* α-cristobalite SiO2(101) with a single-silanol surface concentration of 4.9 × 10¹⁴ cm⁻², reaction O-AlH2(NEtMe2)* + H2O → O-AlH(OH)(NEtMe2)* + H2 (co-reactant's ligand exchange; following O-H* + AlH3(NEtMe2) → O-AlH2(NEtMe2)* + H2; the grafted Al is bonded to one O of the surface), 1.63 nm² cell: transition-state theory on HSE06-D3(BJ)//r2SCAN+rVV10 (remark: r2SCAN+rVV10 missed its lab check on barriers) log10 of the reaction rate per free site (s⁻¹) from the gas phase at 1 Torr and 100 °C 2.6, log10 of the reaction rate per free site (s⁻¹) from the gas phase at 1 Torr and 200 °C 2.4, log10 of the reaction rate per free site (s⁻¹) from the gas phase at 1 Torr and 300 °C 2.2, log10 of the reaction rate per free site (s⁻¹) from the gas phase at 1 Torr and 400 °C 2.1, base-10 log of the elementary-step rate constant, in s⁻¹, from the adsorbed initial state at 100 °C 4.2, base-10 log of the elementary-step rate constant, in s⁻¹, from the adsorbed initial state at 200 °C 5.8